First-principles data

Calculations on the (110) surface of Fe3Co2Pt4Ni [Pmm2] (6.4 Å film) with HSE12s (remark: doubtful: it includes the strain energy of another functional's geometry) yield a surface formation energy of 1.59 J/m². Calculations on a neutral carbon vacancy (site 3 of 4) in Hf6NbC4N3 [Cm, #8] (supercell size: 42 atoms, reference: pure elements) with GGA-PBEsol yield a formation energy of 1.23 eV.